When ICl in P2₁/c is calculated with strained cells' levels (r2SCAN, without spin-orbit coupling), the hole deformation potential is 0.8 eV.
When Ge₂SbP₃ in Pnma (temperature: 300, bands: hse06, carriers: holes, doping: 19) is calculated with strained cells' levels (r2SCAN, without spin-orbit coupling), the hole deformation potential is 3.2 eV.
When antifluorite Li₂S in Fm3̄m is calculated with strained cells' levels (r2SCAN, without spin-orbit coupling), the hole deformation potential is 1.7 eV.
We ran strained cells' levels (r2SCAN, without spin-orbit coupling) on Lu₂MgSe₄ in R3̄m (temperature: 300, bands: hse06, carriers: holes, doping: 19) and found that its hole deformation potential is 2.3 eV.
When Mg2P2Se6 in P-31m (temperature: 300, carriers: holes, doping: 19) is calculated with DFT (r2SCAN), the hole deformation potential is 0.8 eV and the ε∞ (AMSET input) is 5.9.
When Rb2CuTaS4 in Fddd (temperature: 300, bands: hse06, carriers: holes, doping: 19) is calculated with strained cells' levels (r2SCAN, without spin-orbit coupling), the hole deformation potential is 1.3 eV.
We ran strained cells' levels (r2SCAN, without spin-orbit coupling) on CuSiPS in Pca2₁ (temperature: 300, bands: hse06, carriers: holes, doping: 19) and found that its hole deformation potential is 1.4 eV.